DFT results

According to r2SCAN+rVV10, Mn2 S6 Ta3 [C222_1] has a D_calc of 7.65 g/cm³, a decomposition energy ΔEd (compound minus competing phases) of 50 meV per atom, a cohesive energy per atom of 5.73 eV per atom and an electronic density of states at the Fermi level N(EF) of 0.09 per eV per atom.
At the r²SCAN level, Sr11P6O2 [C2] shows a mean atomic volume of 28.2 A^3/atom.
According to HSE06 with spin-orbit coupling where it matters, over all directions, Li2GdScNb20O32 [P1] (carriers: electrons) (remark: without spin-orbit coupling) has a conduction-band effective mass of 5.67 mₑ.
At the r2SCAN+U level, Al2 Ge1 Ni1 O6 [R3] shows a D_calc of 5.19 g/cm³.
At the HSE06 level, Co2 Mg3 O8 Sc2 [C2/m] shows a mean atomic volume of 10.4 A^3/atom.
At the r²SCAN level, Hf5W3O19 [P-1] shows an elastic shear modulus of 50 GPa and an E-modulus of 137 GPa.
At the r²SCAN level, Cu1 Ni3 Zn4 [I4/mmm] shows a D_calc of 8.84 g/cm³, a decomposition energy ΔEd (compound minus competing phases) of 5 meV per atom, a cohesive energy per atom of 3.18 eV per atom and an electronic density of states at the Fermi level N(EF) of 0.31 per eV per atom.
According to r²SCAN, B5 Rh1 Zr2 [R-3m] has a D_calc of 6.86 g/cm³, a decomposition energy ΔEd (compound minus competing phases) of 90 meV per atom, a cohesive energy per atom of 6.79 eV per atom and an electronic density of states at the Fermi level N(EF) of 0.21 per eV per atom.
According to HSE06, Si2OTeF4 [Cmcm] has a computed E_gap of 4.40 eV.
According to r²SCAN, Ba2 Ga1 O6 Ta1 [Fm-3m] has a D_calc of 7.88 g/cm³, a decomposition energy ΔEd (compound minus competing phases) of -13 meV per atom and a cohesive energy per atom of 6.20 eV per atom.
According to r²SCAN, S21 V11 [R-3] has a largest site-resolved magnetic moment of 1.80 Bohr magnetons, a magnetization of 0.26 T and a lowest energy among non-FM spin configurations, referenced to FM of 8 meV per magnetic atom.
According to r²SCAN, the (102) surface of BaCaNi3Ge2 [Pmma] (no spin) has a surface energy per unit area of 0.98 J/m².
At the r2SCAN+U level, the (001) surface plane of Cu1 La1 Mo2 Ni2 O12 Sr2 [P2_1] (on: cation) shows a cation-site CO adsorption energy of -1.44 eV.
According to r²SCAN, actinium oxychloride (AcOCl) [P4/nmm] has an elastic shear modulus of 34 GPa and an E-modulus of 89 GPa.
At the r²SCAN level, Ni1 Y1 Zn11 [C2/m] shows a D_calc of 7.52 g/cm³, a decomposition energy ΔEd (compound minus competing phases) of 21 meV per atom, a cohesive energy per atom of 2.17 eV per atom and an electronic density of states at the Fermi level N(EF) of 0.37 per eV per atom.
At the DD-r2SCANH with spin-orbit coupling level, Bi2 Cd1 S4 [C2/m] shows a computed E_gap of 1.60 eV.
According to r²SCAN, B4 Hf2 N4 Zr5 [R3m] (treated as non-magnetic) has a ΔEf of -1.47 eV per atom.
At the r²SCAN level, B1 Co6 P3 Pt18 [P4/mmm] shows a largest site-resolved magnetic moment of 2.41 Bohr magnetons, a magnetization of 0.49 T, an absolute value of the spin polarization at EF of 13 % and a lowest energy among non-FM spin configurations, referenced to FM of 29 meV per magnetic atom.
According to r2SCAN+rVV10, the (110) surface plane of Mg4 Se3 Te1 [P-43m] has a surface energy per unit area of 0.56 J/m².
At the r2SCAN+rVV10 level, Be4 Po1 Te3 [Pmn2_1] shows a D_calc of 5.67 g/cm³, a decomposition energy ΔEd (compound minus competing phases) of 8 meV per atom and a cohesive energy per atom of 3.55 eV per atom.
At the r²SCAN level, the (100) surface plane of Cd2 Mg1 Te4 Zn1 [P-4m2] shows a surface energy per unit area of 0.30 J/m².
According to r2SCAN (on a learned potential's structures, which DFT didn't relax again where its forces were small, with any size correction from that potential's own relaxations), C2 Tc3 [P6_3/mmc] (ion: O, by: interstitial, directions: 1) has a diffusion barrier of interstitial oxygen along the most favourable path of 2.37 eV.
According to r²SCAN, Cu2 Ge1 Ni1 [P4/mmm] has a ΔEf of -0.05 eV per atom.
In experiments on CaMoO4 (I41/a), the bulk modulus is 81 GPa (powellite, single crystal, 298 K, adiabatic). At the r2SCAN+rVV10 level, scheelite-type calcium molybdate [I4_1/a] shows an incompressibility of 90 GPa.
At the r²SCAN level, MoIr5Pt2 [R-3m] shows a ΔEf of -0.16 eV per atom.
At the HSE06+D3 level, cesium hafnium iodide (Cs2HfI6) [Fm-3m] shows a ΔEf of -1.43 eV per atom.
At the r2SCAN+rVV10 level, TiNb2Se6 [P-3m1] shows a ΔEf of -1.11 eV per atom.
At the BEEF-vdW, on RPBE's structures level, the (101) surface of Hf5ZrS8 [Pm] shows an E_ads(H) from BEEF-vdW of -1.25 eV.
According to r²SCAN, the (0001) surface of Ga4V7O16 [R-3m] has an ionization energy of 3.86 eV.
When CuScO2 (phase not stated) is measured, the optical gap is 3.3 eV. According to HSE06, 2H-CuScO2 [P63/mmc] has a computed E_gap of 3.67 eV.
According to r²SCAN, Ga3 K1 O5 [Pna2_1] has a ΔEf of -2.04 eV per atom.
At the r²SCAN level, RbSr2GdSn12O16 [P3] (remark: the magnetic order is undecided) shows a net spin moment of 0.22 μB/atom.